Calculations on a neutral Li vacancy (site 1 of 4) in Li4Nb3Mn3Te2O16 [Cm] (28-atom cell, from the pure elements) with DFT (r2SCAN) (remark: not the ground state) yield a formation enthalpy of 2.3 eV.